Calculated properties

r²SCAN+U shifted to the HSE06 gap gives ZnCr(BO3)2 (space group No. 148) an ordinary-ray index of refraction at a wavelength of 589 nm of 3.27 and a refractive index for 589 nm light polarised parallel to the c-axis of 2.99.